Computed values

Mg15Y (space group P-6m2), In-on-Mg substitution (site 5 of 5), 1/30 substitution / r2SCAN / a: 6.491 angstrom / cell parameter along the c axis: 10.25 angstrom / average distance from the dopant site to its 12 nearest neighbors: 3.203 angstrom / change in average atomic volume: -0.243 %
As2Au2BaCa (space group P-3m1), neutral Ca-on-Ba antisite, supercell of 24 atoms / HSE06 / calculated occupied-unoccupied gap: 0.000 eV
AgBrCl, neutral Br vacancy defect in a sheet, supercell size: 36 atoms, reference: pure elements / LDA (remark: doubtful: it includes the strain energy of another functional's geometry) / defect formation energy: 1.16 eV
AuHf2Pd2 (space group Cmcm), (110) surface, slab thickness = 9.3 Å / r2SCAN / work function: 3.76 eV
Au2Ge2In2Mg3 (space group Cm) / r2SCAN (remark: doubtful: it includes the strain energy of another functional's geometry) / formation energy: -0.23 eV/atom
Ag3Al3Cu (space group I4mm), (110) surface, slab thickness = 6.3 Å / HSE06 / calculated bandgap: 0.00 eV
AlGa3Ni2Y2 (space group Cm) / r2SCAN / ρ: 6.381 g cm⁻³ / mean nearest-neighbour distance: 2.550 angstrom / a: 10.24 angstrom / unit cell dimension b: 4.040 angstrom / cell parameter along the c axis: 6.683 angstrom / β (conventional cell): 90.54 degrees
Cs3H5Mn (space group I4/mcm), neutral native H interstitial, supercell of 36 atoms / r2SCAN / total magnetic moment per cell: 19 Bohr magnetons / maximum local spin moment: 3.694 Bohr magnetons
Au7Zn (space group Fm-3m), Al-on-Zn substitution, 1/4 substitution / MS-B86bl (remark: doubtful: it includes the strain energy of another functional's geometry) / substitution energy E_sub: -0.64 eV
Fe2LaNP (space group Cmcm) / SevenNet-l3i5 (machine-learned potential) / formation energy: -0.87 eV/atom
MgNiN (space group P4/mmm), (110) surface, 8.8 Å film / PBEsol / density of states within about 0.2 eV of the Fermi energy: 0.588 states/eV per atom / spin polarisation in the vicinity of the Fermi level: -1.63 % / maximum local spin moment: 0.145 Bohr magnetons
C2GePbSi16 (space group Cm) / SCAN+rVV10 (remark: doubtful: it includes the strain energy of another functional's geometry) / formation energy: 0.28 eV/atom
CoNb8 (space group I4/mmm), (100) surface, slab thickness = 4.8 Å / PBEsol / mean nearest-neighbour distance: 2.650 angstrom / slab thickness between the outermost nuclei: 2.800 angstrom / shortest interatomic distance: 2.591 angstrom
Cs2CdAsH (space group P21/m), (100) surface, 21.7 Å film / HLE17 / valence band maximum below the vacuum level: 2.68 eV
BaGa2Ni3 (space group P-1) / HSEsol / calculated bandgap: 0.00 eV
AuBa2IO2 (space group R-3m), neutral Au vacancy defect, supercell of 24 atoms / r2SCAN / average outward displacement of the defect's nearest neighbors: 0.188 angstrom / maximum displacement of a host atom from its unrelaxed position: 0.188 angstrom